DFT results

crystal; symmetry; case; functional; remark; result
HfO2; Pca21; Si on Hf's site next to interstitial H, charge 0, spin 1/2, about C1 symmetry, nucleus: O with 1 Si at 1.64 Å and 2 Hf at 2.19 to 2.21 Å, 1.64 Å from the atom with the most spin; PBEsol on HSE06 geometries; "this charge is never the stable one; the electron may be partly the host's own; the sign means little, as η is near 1"; ¹⁷O quadrupolar coupling constant C_Q -2.75 MHz
(101) surface of α-cristobalite SiO2 with 4.9 Q³ silanols/nm²; -; "band of the rock of CH3 bonded to Si (mixed with the antisymmetric Si-C stretch of CH3 bonded to Si; the 3rd highest in wavenumber of 3 such; 2 modes per cell) at the reacting site before the step O-SiMe3* + MoO2Cl2 → O-MoO2Cl* + SiMe3Cl (earlier: SiMe3(NMe2) binds at O-H and loses NMe2 as HNMe2), 1.6 nm² cell"; rev-vdW-DF2; "such values missed their lab check in r2SCAN+rVV10; less sure, as it couples to atoms that were held"; ω_harm (intensity-weighted mean) 659 cm⁻¹